Formula & Symmetry & System & Theory & net magnetization [μB/atom] \\
\hline
Ta$_2$VO$_6$ & No. 12 & (010) surface, film thickness 5.6 Å & TM & 0.3 \\
Fe$_3$CoNi$_6$ & No. 11 & (010) surface, film thickness 6.0 Å & r2SCAN & 1.5 \\
Co$_2$TlSe$_2$ & No. 139 & (101) surface, film thickness 7.3 Å & PBEsol & 0.0 \\
PtNiCu$_3$ & No. 44 & (010) surface, film thickness 5.3 Å & r2SCAN & 0.1 \\
CoPdAu$_2$Ni$_3$ & No. 44 & - & PBEsol & 0.5 \\
BaVSn2F8 & P-1 & - & r2SCAN & 0.2 \\
Ni5Si & Pmmn & (010) surface, 10.9 Å film & r²SCAN+rVV10 & 0.3 \\
Ba2NiF6 & P-3m1 & - & LDA & 0.2 \\
trirutile nickel antimonate & - & (100) surface, film thickness 4.7 Å & HSE06 & 0.2 \\
TiVRuSn & No. 216 & (110) surface, film thickness 6.7 Å & HSE06 & 0.8 \\
FePt4Ni3 & I4/mmm & (100) surface, 9.5 Å film & HSE06 & 1.1 \\
FePd2Cu & P4/mmm & (110) surface, 3.8 Å film & HSE06 & 1.0 \\
MnPd4Al5 & P4/mmm & (110) surface, 6.4 Å film & HSE06 & 0.4 \\
CsRbNiCl5 & Imm2 & - & r2SCAN & 0.1 \\
Cs2TlRuF6 & Fm-3m & (110) surface, 13.0 Å film & r²SCAN+D3(BJ)-ATM & 0.1 \\
orthorhombic YFeO3 & Pnma & (100) surface, 8.3 Å film & PBEsol & 0.6 \\
Fe4Pd4Ni5 & - & (100) film, about 9 Å thick (on the ordered crystal's own axes), with Pt for the outermost Fe & HISS & 1.2 \\
MgMnIn$_4$S$_8$ & No. 160 & - & HSE06 & 0.4 \\
KEuPdO$_3$ & No. 12 & (100) surface, film thickness 18.9 Å & HSE06 & 1.0 \\
WCr$_2$ & - & (001)-oriented slab, film thickness ~13 Å & PBEsol & 0.4 \\
LaCoNiAs$_2$ & No. 119 & (100) surface, film thickness 6.1 Å & HSE06 & 0.4 \\
SrMn$_2$F$_6$ & No. 162 & (10$\bar{1}$1) surface, film thickness 3.5 Å & r2SCAN & 1.1 \\
FeCoNi$_2$ & No. 164 & - & r2SCAN & 1.5 \\
IrPt$_3$Ni$_3$ & No. 148 & (10$\bar{1}$1) surface, film thickness 11.0 Å & HSE06 & 0.8 \\
Ni4Au3 & I4/mmm & (001) surface, 12.1 Å film & r²SCAN+rVV10 & 0.4 \\
VSnO$_4$ & No. 109 & (110) surface, film thickness 13.9 Å & HSE06 & 0.2 \\
TaCo2Ni & - & (100) film, about 9 Å thick, with Cu for the outermost Co & r2SCAN & 0.3 \\
Hf3MnN & Cmcm & (110) surface, 6.2 Å film & PBEsol & 0.2 \\
TiAu$_3$Zn$_2$ & No. 123 & - & PBEsol+SOC & 0.1 \\
Ba$_2$TiMnSe$_6$ & No. 164 & - & HSE06 & 0.3 \\
MgInVCl$_6$ & No. 149 & (11$\bar{2}$0) surface, film thickness 12.6 Å & PBEsol & 0.2 \\
In$_2$VO$_5$ & No. 63 & (001) surface, film thickness 5.1 Å & PBEsol & 0.1 \\